Calculated properties

[TM] GaBNSb (No. 156) (remark: doubtful): orientationally averaged unscreened plasma frequency = 2.738 eV, bare c-axis plasma frequency ω_p,c = 1.888 eV, c-axis resistivity scaling figure of merit (ρ_0λ) = 82.14 10⁻¹⁶ Ω m²
[DFT-r2SCAN] In₃NAsSb (No. 156), +0.5% uniaxial strain along [1-100] (remark: doubtful): orientationally averaged unscreened plasma frequency = 2.005 eV
[DFT-PBEsol] TaNiRhZn (No. 119), on the lattice of TaIrRhZn (remark: doubtful): orientationally averaged unscreened plasma frequency = 2.446 eV, ab-plane unscreened plasma frequency = 2.224 eV, orientationally averaged ρλ figure of merit = 23.91 10⁻¹⁶ Ω m²
[SOGGA] W₂IrPt (No. 123): orientationally averaged unscreened plasma frequency = 6.273 eV, ab-plane unscreened plasma frequency = 6.927 eV, orientationally averaged ρλ figure of merit = 9.965 10⁻¹⁶ Ω m², basal-plane resistivity scaling figure of merit (ρ_0λ) = 8.321 10⁻¹⁶ Ω m², c-axis resistivity scaling figure of merit (ρ_0λ) = 16.48 10⁻¹⁶ Ω m²
[DFT-PBEsol] RhPd3 (I4/mmm), on the lattice of RhCu3 (remark: doubtful): orientationally averaged unscreened plasma frequency = 7.172 eV, ab-plane unscreened plasma frequency = 7.567 eV, bare c-axis plasma frequency ω_p,c = 6.308 eV
[DFT-r2SCAN] Ti3WN2 (Imm2): orientationally averaged unscreened plasma frequency = 3.168 eV, orientationally averaged ρλ figure of merit = 14.99 10⁻¹⁶ Ω m²
[DFT-PBEsol] Mg3GaO (Pm-3m): orientationally averaged unscreened plasma frequency = 5.988 eV, orientationally averaged ρλ figure of merit = 12.12 10⁻¹⁶ Ω m², Poisson's ratio (Hill) = 0.259, polycrystalline longitudinal sound velocity = 6.089 km/s, aggregate shear-wave velocity V_S = 3.475 km/s, θ_D^el = 463.3 K
[DFT-PBEsol] Li₅Se (No. 189): orientationally averaged unscreened plasma frequency = 2.842 eV, ab-plane unscreened plasma frequency = 2.723 eV, bare c-axis plasma frequency ω_p,c = 3.066 eV, orientationally averaged ρλ figure of merit = 23.67 10⁻¹⁶ Ω m², basal-plane resistivity scaling figure of merit (ρ_0λ) = 24.70 10⁻¹⁶ Ω m², c-axis resistivity scaling figure of merit (ρ_0λ) = 21.85 10⁻¹⁶ Ω m²
[DFT-r2SCAN] NbW₄Mo (No. 156): orientationally averaged unscreened plasma frequency = 7.253 eV, ab-plane unscreened plasma frequency = 7.272 eV, bare c-axis plasma frequency ω_p,c = 7.215 eV, orientationally averaged ρλ figure of merit = 8.876 10⁻¹⁶ Ω m², basal-plane resistivity scaling figure of merit (ρ_0λ) = 8.994 10⁻¹⁶ Ω m², c-axis resistivity scaling figure of merit (ρ_0λ) = 8.648 10⁻¹⁶ Ω m²
[DFT-PBEsol] BaAuP (No. 194) (remark: doubtful): orientationally averaged unscreened plasma frequency = 1.643 eV, ab-plane unscreened plasma frequency = 1.856 eV, bare c-axis plasma frequency ω_p,c = 1.100 eV
[DFT-PBEsol] TaNbAl₄ (No. 216): orientationally averaged unscreened plasma frequency = 5.053 eV, orientationally averaged ρλ figure of merit = 10.29 10⁻¹⁶ Ω m², Poisson's ratio (Hill) = 0.246, polycrystalline longitudinal sound velocity = 6.366 km/s, aggregate shear-wave velocity V_S = 3.696 km/s, θ_D^el = 489.4 K
[DFT-r2SCAN] MgZrRuCu (P4mm): orientationally averaged unscreened plasma frequency = 4.462 eV, ab-plane unscreened plasma frequency = 4.298 eV, bare c-axis plasma frequency ω_p,c = 4.772 eV, orientationally averaged ρλ figure of merit = 12.11 10⁻¹⁶ Ω m², basal-plane resistivity scaling figure of merit (ρ_0λ) = 12.83 10⁻¹⁶ Ω m², c-axis resistivity scaling figure of merit (ρ_0λ) = 10.88 10⁻¹⁶ Ω m²
[DFT-r2SCAN] Ca₅Mg (No. 189): orientationally averaged unscreened plasma frequency = 2.406 eV, ab-plane unscreened plasma frequency = 2.593 eV, bare c-axis plasma frequency ω_p,c = 1.982 eV, orientationally averaged ρλ figure of merit = 28.79 10⁻¹⁶ Ω m², basal-plane resistivity scaling figure of merit (ρ_0λ) = 25.49 10⁻¹⁶ Ω m², c-axis resistivity scaling figure of merit (ρ_0λ) = 38.82 10⁻¹⁶ Ω m²
[r2SCAN+rVV10] ZnSn₂ (No. 225): orientationally averaged unscreened plasma frequency = 7.521 eV, orientationally averaged ρλ figure of merit = 11.09 10⁻¹⁶ Ω m²
[DFT-r2SCAN] LaRh₃Ga₂ (No. 191): orientationally averaged unscreened plasma frequency = 5.360 eV, ab-plane unscreened plasma frequency = 3.376 eV, bare c-axis plasma frequency ω_p,c = 7.962 eV, orientationally averaged ρλ figure of merit = 11.33 10⁻¹⁶ Ω m², basal-plane resistivity scaling figure of merit (ρ_0λ) = 23.99 10⁻¹⁶ Ω m², c-axis resistivity scaling figure of merit (ρ_0λ) = 5.515 10⁻¹⁶ Ω m²
[DFT-PBEsol] AgAl5 (C2/m), on the lattice of NiAl5 (remark: doubtful): orientationally averaged unscreened plasma frequency = 9.063 eV
[DFT-r2SCAN] La3YO (Pm-3m), on the lattice of La3InO: orientationally averaged unscreened plasma frequency = 4.229 eV, orientationally averaged ρλ figure of merit = 14.14 10⁻¹⁶ Ω m²
[DFT-r2SCAN] TiGeSi (No. 12) (remark: doubtful): orientationally averaged unscreened plasma frequency = 6.032 eV
[DFT-PBEsol] ScZrGa₄ (No. 216): orientationally averaged unscreened plasma frequency = 2.399 eV, orientationally averaged ρλ figure of merit = 27.06 10⁻¹⁶ Ω m², Poisson's ratio (Hill) = 0.215, polycrystalline longitudinal sound velocity = 5.548 km/s, aggregate shear-wave velocity V_S = 3.343 km/s, θ_D^el = 430.1 K
[DFT-PBEsol] CuIn₄ (No. 221): orientationally averaged unscreened plasma frequency = 7.169 eV, orientationally averaged ρλ figure of merit = 10.76 10⁻¹⁶ Ω m²
[DFT-r2SCAN] Rh₂NiInB (No. 123): orientationally averaged unscreened plasma frequency = 1.720 eV, ab-plane unscreened plasma frequency = 1.805 eV, bare c-axis plasma frequency ω_p,c = 1.535 eV, orientationally averaged ρλ figure of merit = 65.16 10⁻¹⁶ Ω m², basal-plane resistivity scaling figure of merit (ρ_0λ) = 58.50 10⁻¹⁶ Ω m², c-axis resistivity scaling figure of merit (ρ_0λ) = 84.36 10⁻¹⁶ Ω m²
[DFT-PBEsol] SrPd₄In (No. 216): orientationally averaged unscreened plasma frequency = 3.963 eV, orientationally averaged ρλ figure of merit = 16.01 10⁻¹⁶ Ω m², Poisson's ratio (Hill) = 0.356, polycrystalline longitudinal sound velocity = 4.182 km/s, aggregate shear-wave velocity V_S = 1.976 km/s, θ_D^el = 251.2 K
[DFT-r2SCAN] YZr2Rh3 (P4/mmm): orientationally averaged unscreened plasma frequency = 5.216 eV, ab-plane unscreened plasma frequency = 5.356 eV, bare c-axis plasma frequency ω_p,c = 4.925 eV, orientationally averaged ρλ figure of merit = 9.413 10⁻¹⁶ Ω m², basal-plane resistivity scaling figure of merit (ρ_0λ) = 9.023 10⁻¹⁶ Ω m², c-axis resistivity scaling figure of merit (ρ_0λ) = 10.30 10⁻¹⁶ Ω m²
[DFT-r2SCAN] SrIn₅ (No. 216): orientationally averaged unscreened plasma frequency = 6.292 eV, orientationally averaged ρλ figure of merit = 11.07 10⁻¹⁶ Ω m²
[DFT-PBEsol] SrCa₃Rh (No. 221): orientationally averaged unscreened plasma frequency = 3.609 eV, orientationally averaged ρλ figure of merit = 18.70 10⁻¹⁶ Ω m², Poisson's ratio (Hill) = 0.261, polycrystalline longitudinal sound velocity = 4.116 km/s, aggregate shear-wave velocity V_S = 2.341 km/s, θ_D^el = 237.8 K
[DFT-r2SCAN] BaZn2As2 (P4/mmm): orientationally averaged unscreened plasma frequency = 4.544 eV, ab-plane unscreened plasma frequency = 3.054 eV, bare c-axis plasma frequency ω_p,c = 6.579 eV, orientationally averaged ρλ figure of merit = 21.74 10⁻¹⁶ Ω m², basal-plane resistivity scaling figure of merit (ρ_0λ) = 37.19 10⁻¹⁶ Ω m², c-axis resistivity scaling figure of merit (ρ_0λ) = 11.88 10⁻¹⁶ Ω m²
[DFT-r2SCAN] RuRh₂Zn (No. 119) (remark: doubtful): orientationally averaged unscreened plasma frequency = 5.208 eV, ab-plane unscreened plasma frequency = 5.826 eV
[DFT-PBEsol] SrSiSn₃ (No. 42), on the lattice of SrAlSn3: orientationally averaged unscreened plasma frequency = 5.509 eV, orientationally averaged ρλ figure of merit = 14.33 10⁻¹⁶ Ω m²
[DFT-PBEsol] NiRh₂Zn₃ (No. 123), on the lattice of NiAu2Zn3 (remark: doubtful): orientationally averaged unscreened plasma frequency = 4.951 eV, ab-plane unscreened plasma frequency = 5.221 eV
[DFT-r2SCAN] Y₃Ir₂Pd (No. 123): orientationally averaged unscreened plasma frequency = 4.988 eV, ab-plane unscreened plasma frequency = 4.431 eV, bare c-axis plasma frequency ω_p,c = 5.947 eV, orientationally averaged ρλ figure of merit = 12.60 10⁻¹⁶ Ω m², basal-plane resistivity scaling figure of merit (ρ_0λ) = 13.29 10⁻¹⁶ Ω m², c-axis resistivity scaling figure of merit (ρ_0λ) = 11.43 10⁻¹⁶ Ω m²
[DFT-PBEsol] SrLaNi₄ (No. 216): orientationally averaged unscreened plasma frequency = 3.087 eV, orientationally averaged ρλ figure of merit = 13.98 10⁻¹⁶ Ω m², Poisson's ratio (Hill) = 0.357, polycrystalline longitudinal sound velocity = 4.263 km/s, aggregate shear-wave velocity V_S = 2.010 km/s, θ_D^el = 268.1 K
[DFT-PBEsol] Sc₃NbO (No. 221): orientationally averaged unscreened plasma frequency = 3.810 eV, orientationally averaged ρλ figure of merit = 9.800 10⁻¹⁶ Ω m², Poisson's ratio (Hill) = 0.284, polycrystalline longitudinal sound velocity = 6.245 km/s, aggregate shear-wave velocity V_S = 3.427 km/s, θ_D^el = 444.6 K